The (0001) surface of ilmenite-type TlSbO3 (R-3) was studied in r2SCAN+rVV10, where its IE (semilocal DFT) equals 5.30 eV and its χ (semilocal DFT) equals 2.55 eV. PdSr (Pm-3m, cubic) was studied in r2SCAN+rVV10, where its net magnetic moment μ equals 0.00 μ_B/atom. PbPdGe7As (P3m1, trigonal) was studied in r2SCAN+rVV10, where its net magnetic moment μ equals 0.00 μ_B/atom. Within VASP (PBE, initial state), the dimer-reconstructed HO–Si(NH)–O–Si–OH surface (strain: −1%) is found to have an O 1s binding energy shift of 0.32 eV, a Si(2p) core-electron binding energy shift at the left atom of 0.95 eV and a ΔBE(Si 2p, right atom) of 0.94 eV. A neutral O vacancy in Ba2MnO3 (C2/c) (O-rich) was studied in r2SCAN+U, where its formation energy equals 5.21 eV. Within DFT (PBE), CsCl-type AgY(111) is found to have a surface energy per unit area of 1.08 J m⁻². Within r2SCAN meta-GGA, Pd2Ba5H3 (C2/m, monoclinic) is found to have an enthalpy of formation of -0.46 eV/atom. Within r2SCAN meta-GGA, NiPrH4 (Cmcm, orthorhombic) (remark: 4f levels left out) is found to have a calculated band gap of 0.00 eV. Within r2SCAN meta-GGA, AgCa2Si2 (Cmcm, orthorhombic) is found to have a net magnetic moment μ of 0.00 μ_B/atom. Zn2Cu2O3 (C2, monoclinic) was studied in HSE06 hybrid DFT, where its calculated E_g (direct) equals 2.68 eV. CH3/H/P-terminated 3C-SiC(111) (Si face, θ = 1/3 each, ε = +1%) was studied in DFT (PBEsol), where its grafting energy equals 0.526 eV per site. Within VASP (PBEsol), 4H-SiC with aluminum doping of 10^17 cm⁻³ for a growth temperature of 1400 °C and an anion share of 0.7 (remark: an upper limit) is found to have a log10 of the compensating charge density in cm⁻³ of 12. Within our DFT code (r2SCAN, Freysoldt), threefold vacancy beside Ti in HfO2 at Δμ(O) = −3.7 eV (remark: Fermi level 2 eV below the conduction edge) is found to have an energy of formation of 1.96 eV. Within DFT (PBE), LaYIr2 (Pmmn) is found to have a calculated band gap of 0.00 eV. Th3Si5Te (Ama2, orthorhombic) was studied in r2SCAN+rVV10, where its net magnetic moment μ equals 0.00 μ_B/atom. Li–O in 150 nm of Ga15In21N36, doped to 1e17 cm⁻³ was studied in VASP (PBE+U), where its defect level above the VBM equals 0.7006 eV, its log10 of the trap-assisted (SRH) recombination lifetime equals -9.63 s and its open-circuit voltage (V_OC) equals 0.889 V. half-Heusler BiAuCa(110) was studied in DFT (PBE), where its surface energy per unit area equals 0.61 J m⁻². Within an estimate of Eu²⁺'s light (r2SCAN+U ΔSCF and a learned potential's force constants, scaled to measurement), cubic perovskite MgRbF3 (Pm-3m, cubic) is found to have an estimated Eu²⁺ 5d–4f emission energy of 3.74 eV. antifluorite Be2B (Fm-3m) (compare: mixture) was studied in BEEF-vdW against the same mixture, where its BEEF-vdW decomposition energy ΔE_d (compound minus competing-phase mixture) equals 94 meV/atom. Na2Si3O7 (C2/c, monoclinic) was studied in DD-r2SCANH, where its minimum direct energy gap less the fundamental gap with the dielectric-dependent hybrid DD-r²SCANH equals 0.00 eV. CuCaSi (P63/mmc, hexagonal) was studied in r2SCAN meta-GGA, where its D_calc equals 3.63 g/cm³, its E_coh equals 3.97 eV/atom and its N(E_F) equals 0.809 per eV per atom. Pd2Mg2Ac(112) (I4/mmm, tetragonal) was studied in RPBE, where its E_ads(H) from RPBE equals -0.34 eV, its CO adsorption energy (RPBE) equals -0.58 eV and its RPBE adsorption energy difference ΔE_H − ΔE_CO equals 0.24 eV. AlRu2Ac2(010) (Cmce, orthorhombic) was studied in r2SCAN meta-GGA, where its electron work function equals 2.17 eV. InNi6Po2 (I4mm, tetragonal) was studied in r2SCAN meta-GGA, where its largest local moment equals 0.30 μB, its net magnetization equals 0.00 T and its abs(P(E_F)) equals 5 %.